DFT results

Ge3Sb4 (P31c) | r²SCAN | E_f: 0.2 eV per atom
trigonal Sn₃STe₂ (P3̄m1, no. 164) | GGA-PBE | E_f: -0.3 eV per atom
orthorhombic Au-Cu-Sn-Bi compound AuCuSnBi (Pmm2, no. 25) | PET-OMat-S (machine-learned potential) | E_f: 0.0 eV per atom
rhombohedral ordered Ge₀.₉Sn₀.₁ (R3m, no. 160) | r²SCAN (remark: doubtful: it includes the strain energy of another functional's geometry) | E_f: 0.0 eV per atom
Tb3NiSi2 (Pnma) | GGA-PBE | E_f: -0.7 eV per atom
trigonal TaSnS₂Se₂ (P3m1, no. 156) | PET-OMAD-S (machine-learned potential) (remark: doubtful: it includes the strain energy of another functional's geometry) | E_f: -0.5 eV per atom
ZrSn3S4Se4 (P3m1) | GGA-PBEsol (remark: doubtful: it includes the strain energy of another functional's geometry) | E_f: -0.6 eV per atom
trigonal Cd₃S₂Te (P3m1, no. 156) | WC | E_f: -0.5 eV per atom
trigonal ordered TiS₁.₇₅Se₀.₂₅ (P3m1, no. 156) | rev-vdW-DF2 | E_f: -1.4 eV per atom
Mo6AlSn (Pm-3) | PET-MAD-S 1.6 (machine-learned potential) | E_f: -0.1 eV per atom
rhombohedral cobalt nickel silicide CoNi₃Si₄ (R3, no. 146) | MS2 (remark: doubtful: it includes the strain energy of another functional's geometry) | E_f: -0.4 eV per atom
orthorhombic iron cobalt boride FeCoB₂ (Pmn2₁, no. 31) | rSCAN (remark: doubtful: it includes the strain energy of another functional's geometry) | E_f: -0.2 eV per atom
ZrSSe, sheet | PET-OMat-S (machine-learned potential) | E_f: -1.3 eV per atom
trigonal In₂AlAs₂Sb (P3m1, no. 156) | GGA-PBEsol | E_f: -0.2 eV per atom
monoclinic MgCoGe₂N₄ (Cm, no. 8) | LDA (remark: doubtful: it includes the strain energy of another functional's geometry) | E_f: -0.2 eV per atom
AgSe (Cccm) | LDA | E_f: 0.0 eV per atom
monoclinic hafnium niobium oxide HfNb₃O₈ (Cm, no. 8) | r²SCAN (remark: doubtful: it includes the strain energy of another functional's geometry) | E_f: -2.8 eV per atom
hexagonal barium aluminum silicide BaAlSi (P6̄m2, no. 187) | vdW-DF2 | E_f: -0.5 eV per atom
trigonal ordered In₁.₅Al₁.₅N₂P (P3m1, no. 156) | r²SCAN | E_f: -0.5 eV per atom
rhombohedral Ge₂BiSbTe₅ (R3m, no. 160) | optB88-vdW | E_f: -0.1 eV per atom
tetragonal ordered Sc₀.₈In₀.₂N (I4/mmm, no. 139) | SevenNet-l3i5 (machine-learned potential) | E_f: -1.5 eV per atom
monoclinic ordered In₀.₇₅Al₀.₂₅Sb (Cm, no. 8), Cm order with 42% unlike pairs | r²SCAN | E_f: -0.2 eV per atom
rhombohedral B₅N₃As₂ (R3m, no. 160) | SCAN (remark: doubtful: it includes the strain energy of another functional's geometry) | E_f: -0.1 eV per atom
trigonal Ga-Al compound GaAl₂ (P3̄m1, no. 164) | GGA-PBE | E_f: 0.0 eV per atom